DFT results

## SrPd2Zn5 (Immm)
r2SCAN results
number of electrons in occupied 4d states per Pd atom: 9.6
barycentre of the filled part of the Pd 4d band referenced to the Fermi energy: -3.33 eV
number of electrons in occupied 3d states per Zn atom: 10
barycentre of the filled part of the Zn 3d band referenced to the Fermi energy: -7.36 eV